Calculated properties

Formula, Symmetry, experimental value, Functional, Remark, Result
Li₂YBi, "Fm3̄m, No. 225", -, DFT-r2SCAN, -, formation energy -0.3 eV/atom
Ho3Pt2Si3, Cmcm, -, DFT-PBE, -, density 10.37 g/cm³; energy above competing phases -3 meV/atom; states at Fermi level 0.29 per eV per atom
Na₂SrSe₂, "P3̄m1, No. 164", -, r2SCAN+rVV10, -, formation energy -1.7 eV/atom
LiMgIrSb, "F4̄3m, No. 216", -, DFT-r2SCAN, -, formation energy -0.5 eV/atom
Na₇Bi₃O₁₀, "C2/m, No. 12", -, r2SCAN+D3, -, volume 13 Å³/atom
BaBi2HfO6, R3, -, r2SCANh, -, magnetic moment 0.0 μB/atom
CaPt₂Ge₂, "I4/mmm, No. 139", -, DFT-r2SCAN, -, formation energy -0.8 eV/atom
La₂IrO₆, "P2/c, No. 13", -, DFT-r2SCAN, -, density 7.06 g/cm³; energy above competing phases 43 meV/atom; cohesive energy 5.99 eV/atom
Li₂MgNi₂O₅, "Cm, No. 8", -, DFT-r2SCAN, -, magnetic moment 0.2 μB/atom
MnBr₂, "Pnnm, No. 58", "MnBr2 (CdI2 type, P-3m1): ordered moment 5 μB (for Mn)", r2SCAN+rVV10, -, largest atomic moment 4.45 μB; magnetisation 0.00 T; lead of parallel spins over the best other order -52.3 meV per magnetic atom
RbCoO₂, "P4/nmm, No. 129", -, r2SCAN+U, -, volume 15 Å³/atom
K₃Cu₃P₂, "R3̄m, No. 166", -, DFT-r2SCAN, -, formation energy -0.4 eV/atom
TlCuO₂, "R3̄m, No. 166", -, DFT-r2SCAN, -, density 8.15 g/cm³; energy above competing phases 100 meV/atom; cohesive energy 3.57 eV/atom; states at Fermi level 0.26 per eV per atom
MnCoAs, "Pnma, No. 62", -, DFT-PBE, -, largest atomic moment 2.98 μB; magnetisation 0.94 T; size of the spin polarisation at Fermi level 42 %; lead of parallel spins over the best other order 106 meV per magnetic atom
Li₂Ba₂BeSi₅O₁₄, "P2₁, No. 4", -, DFT-HSE06, -, theoretical band gap 6.4 eV
Cd₃Cr₂O₆, "C2/m, No. 12", -, r2SCAN+U, -, largest atomic moment 2.47 μB; magnetisation 0.00 T; lead of parallel spins over the best other order -1 meV per magnetic atom
Rb2CuBr2Cl2, Cmce, -, r2SCAN+rVV10, the magnetic order is undecided, largest atomic moment 0.55 μB; magnetisation 0.00 T; lead of parallel spins over the best other order -1 meV per magnetic atom
matlockite-type GdOCl, -, "formation enthalpy -983.7 kJ/mol (tetragonal, 298 K)", DFT-r2SCAN, -, formation energy -3.4 eV/atom
Mg₂Al₂SbSe₅, "P3̄m1, No. 164", -, r2SCAN+rVV10, -, volume 25 Å³/atom
Nb₄MoOs₃, "Im3̄m, No. 229", -, DFT-PBE, -, magnetic moment 0.0 μB/atom
FeCrF₆, "R3̄, No. 148", -, DFT-r2SCAN, -, largest atomic moment 4.01 μB; magnetisation 0.24 T; lead of parallel spins over the best other order -61.2 meV per magnetic atom
AgI₇Br₂, "C2, No. 5", -, r2SCAN+rVV10, -, volume 37 Å³/atom
LiUN2, I41/amd, -, DFT-r2SCAN, -, magnetic moment 0.0 μB/atom
RbFePdF6, Pnma, -, r2SCAN+U, -, theoretical band gap 1.6 eV